Simulation summary

With transition-state theory on rev-vdW-DF2//r2SCAN+rVV10 (no better than guessing on published processes), we obtain for the initial uptake of bis(tert-butylimido)bis(dimethylamido)molybdenum after the inhibitor pyridine (100 Pa; a full layer wherever it stays) on pristine Mo(110) compared with an amorphous Si3N4 surface carrying 4.3 NH2 and 4.3 NH groups per nm² (precursor at 10 Pa) (remark: this method missed its lab check on sticking probabilities; first steps on ideal surfaces, not a film's selectivity; one patch of a glass that a learned potential made; the slab has a lower form; this approach missed its lab check on selectivity; uptake on Mo(110) may be too low) a log10 of the uptake selectivity for Mo(110) over Si3N4 (ratio of rates) at 150 °C of -50.2, a log10 of the uptake selectivity for Mo(110) over Si3N4 (ratio of rates) at 250 °C of -41.0 and a log10 of the uptake selectivity for Mo(110) over Si3N4 (ratio of rates) at 350 °C of -34.8.